ωB97X-D3(BJ) run on gaseous Hf(GeH3)(NMe2)3⁺, doublet, cation of: tris(dimethylamido)(germyl)hafnium finished: R_Hf–Ge = 2.756 Å, central atom–ligand distance d(Hf–N) = 2.008 Å, smallest ∠(Ge–Hf–N) = 80 °, largest ∠Ge–Hf–N = 81 °, bond angle ∠(N–Hf–N) = 117 °